Computed values

LaIr$_{2}$Ge$_{2}$(100) slab (P4/nmm), slab thickness = 4.3 Å; DFT-LDA; D(E) averaged from about 0.2 eV below to about 0.2 eV above E$_{F}$: 0.498 states/eV per atom
La2PdZn (P21/m), (100) surface, 11.1 Å film; r²SCAN+SOC; D(E) averaged from about 0.2 eV below to about 0.2 eV above E$_{F}$: 1.064 states/eV per atom
W4AlSe8 (F-43m), (001) surface, 15.2 Å film; HSE06 hybrid DFT; D(E) averaged from about 0.2 eV below to about 0.2 eV above E$_{F}$: 0.328 states/eV per atom
Ni2Zn2Ge (P-3m1), (10-10) surface, 10.2 Å film; DFT-LDA; D(E) averaged from about 0.2 eV below to about 0.2 eV above E$_{F}$: 0.438 states/eV per atom